{"compound": "Be4CdS2Se3", "space_group": "#44", "method": "HSE06", "theoretical band gap [eV]": 3.2}
{"compound": "GaPdNb6", "space_group": "#200", "method": "PBEsol+DMFT", "theoretical band gap [eV]": 0.0}
{"compound": "SnGaIrCa", "space_group": "#36", "system": "at 1 GPa", "method": "HSE06", "theoretical band gap [eV]": 0.0}
{"compound": "Mo2NbSiN2", "space_group": "#99", "method": "HSE06", "theoretical band gap [eV]": 0.0}
{"compound": "WMnPb2O6", "space_group": "#12", "system": "ferromagnetic alignment", "method": "PBEsol", "theoretical band gap [eV]": 0.0}
{"compound": "Pd7Au3", "space_group": "#12", "method": "PBEsol", "theoretical band gap [eV]": 0.0}
{"compound": "GaBr2", "space_group": "C2/m", "system": "at 6 GPa", "method": "GW (G₀W₀@r²SCAN)", "theoretical band gap [eV]": 4.4}
{"compound": "Mn4LaCaGe4", "space_group": "#123", "method": "r²SCAN", "theoretical band gap [eV]": 0.0}
{"compound": "KGdSSe", "space_group": "R3m", "method": "HSE06", "theoretical band gap [eV]": 2.6}
{"compound": "In2CuCo2", "space_group": "#139", "method": "vdW-DF2", "theoretical band gap [eV]": 0.0}
{"compound": "Zr2Ti2Zn", "space_group": "Cmmm", "system": "on the lattice of Zr2Ti2Ag", "method": "HSE06", "theoretical band gap [eV]": 0.0}
{"compound": "Ag2ScAsS4", "space_group": "#10", "method": "HSE06", "theoretical band gap [eV]": 0.8}
{"compound": "PbFeCu", "space_group": "#129", "method": "PBEsol", "theoretical band gap [eV]": 0.0}
{"compound": "NbSe2Cl2", "system": "free-standing 2D crystal, uniaxially strained in-plane by +2%, normal to a shortest lattice vector", "method": "LDA", "theoretical band gap [eV]": 1.1}
{"compound": "GeSeTe", "system": "free-standing 2D crystal, in-plane strain: -1%, biaxial", "method": "HSE12s", "theoretical band gap [eV]": 0.0}
{"compound": "SnS2", "system": "free-standing 2D crystal", "method": "r²SCAN", "theoretical band gap [eV]": 2.0}